Calculated properties

At the r2SCAN+rVV10 level, amorphous Sb18Se82 (remark: a learned potential made the glass) shows a harmonic lattice specific heat C$_{V}$ at 500 K of 0.284 kJ/(kg K) and a harmonic lattice specific heat C$_{V}$ at 600 K of 0.285 kJ/(kg K).